{"formula": "aqueous-phase [Ga(H2PO4)(OH)(H2O)4]+", "case": "octahedral, singlet, ligand bound by 1 phosphoryl O, protonated at phosphoryl O ×2; ligand, in any protonation state: phosphate", "xc": "ωB97M-V/SMD//B3LYP-D4 with no outer waters", "Wiberg bond order from Ga to the ligand's phosphoryl O": 0.48, "Wiberg index for the gallium–hydroxide bond": 0.67, "lowest Wiberg index between gallium and an aqua ligand": 0.34, "largest Wiberg index between gallium and any aqua ligand": 0.37}